Calculated properties

rev-vdW-DF2 gives a 4-atom Mo cluster on bare α-MoO3(010) (lowest form found, unreacted with the surface) (remark: the same calculation in r2SCAN+rVV10 missed its lab check; an atom lies within the surface; includes a change of depth between the clusters; a larger cell may hold a lower, longer shape) an energy to split into adsorbed clusters of 2 and 2 atoms of -1.07 eV. rev-vdW-DF2 predicts that the reaction EtCpH* → (EtCp)* + H* on Al/Ru-terminated RuAl(110) (EtCpH: 1-ethylcyclopentadiene) has a C-H distance in the transition state (breaking bond) of 1.47 Å, a magnitude of the transition state's imaginary frequency (rigid slab) of 706 cm-1, a net Bader charge on the adsorbate in the transition state of -0.80 e and a zero-point correction to the forward barrier of -0.14 eV. DFT-PBEsol predicts that wurtzite Zn0.67Mg0.33O with Sr on 16.7% of the cation sites (stress-free, one quasi-random Zn24Mg16Sr8O48 cell, uniform polarization reversal through the layered hexagonal structure) (remark: the same calculation in r2SCAN+rVV10 missed its lab check; real films switch at far lower fields) has an intrinsic coercive field from the path's steepest slope (forward) of 11.5 MV/cm and an intrinsic coercive field from the path's steepest slope (backward) of 13.0 MV/cm. DFT-HSE06 gives a H–In defect pair ($\mathrm{H_{i}}$–$\mathrm{In_{Hf}}$) in monoclinic HfO$_{2}$ [P2$_{1}$/c] (net magnetization 1 μB (q = +1), 0 μB (q = 0)) a mass-weighted displacement ΔQ between the charge states (+1/0) of 3.20 amu^½ Å and a largest displacement of an atom between the charge states (+1/0) of 0.26 Å.